Simulation summary

* SiS$_{2}$ in P2$_{1}$/c, Ti substituting for Si (TiSi): r2SCAN+rVV10 with HSE06 band edges donor level (+1/0) above E$_{v}$ 0.11 eV, donor level (+1/0) below E$_{c}$ 3.97 eV, acceptor level (0/−1) above E$_{v}$ 3.02 eV, acceptor level (0/−1) below E$_{c}$ 1.07 eV
* ordered CuInSe$_{0.5}$S$_{1.5}$ (110) in C2, Se-terminated, with In beneath, from the bulk band edges: HSE06 hybrid DFT electron affinity (EA) 4.54 eV
* Pb$_{2}$CuO(PO$_{4}$)(SO$_{4}$) in P2$_{1}$/m, O vacancy defect (VO), site 2e at 0.11 0.25 0.58: r2SCAN with HSE06 band edges (remark: further charges may be stable) N$_{unpaired}$ (q = +2) 0.00, N$_{unpaired}$ (q = +1) 1
* Mg$_{6}$SnO$_{8}$ in Fm-3m, Mg vacancy defect (VMg): r2SCAN with HSE06 band edges (remark: The perfect crystal gains by a distortion that a defect or a carrier set off in another calculation, so it is probably unstable at 0 K, and these numbers are for the undistorted form) double acceptor level (−1/−2) above E$_{v}$ 2.01 eV, double acceptor level (−1/−2) below E$_{c}$ 3.56 eV
* LiTaO$_{3}$ (011) in Pnma, terminated by half a layer of O, with half a layer of Li, half a layer of O and TaO beneath, from the bulk band edges: r2SCAN meta-GGA electron affinity (EA) 4.73 eV
* (Bi$_{0.75}$Au$_{0.25}$)$_{2}$Se$_{3}$ in R-3m, random solid solution: r2SCAN+rVV10 (remark: Its Au was calculated without spin, though such an ion may have a moment. In our three tests the state with spin was the lower, so these values may be a wrong state's) V/N 28.1 Å³ per atom
* monoclinic LaNbO$_{4}$, H interstitial (H$_{i}$): HSE06 hybrid DFT transition level (+1/−1) above E$_{v}$ 4.06 eV, transition level (+1/−1) below E$_{c}$ 1.31 eV
* LaRhSn$_{2}$ (100) in Cmcm, LaRhSn$_{2}$-terminated, with LaRhSn$_{2}$ beneath: r2SCAN meta-GGA γ$_{surf}$ 1.11 J/m²
* Mn$_{2}$VGe (110) in Fm-3m, Mn$_{2}$VGe-terminated, with Mn$_{2}$VGe beneath: r2SCAN meta-GGA WF 4.42 eV
* TiRuP in P-62m, neutral Ti vacancy, Ti-rich: r2SCAN meta-GGA formation energy before geometry optimization 2.88 eV, total moment difference (final − initial) 0.0 μ_B
* Bi$_{3}$In$_{3}$S$_{8}$ (01-12) in R-3m, terminated by half a layer of Bi$_{2}$S$_{2}$, with S beneath: r2SCAN+rVV10 γ$_{surf}$ 0.31 J/m²
* La3NiInS7 in P63, (10-10) surface, ending in S over S and La, from the bulk band edges: r2SCAN meta-GGA electron affinity (EA) 4.03 eV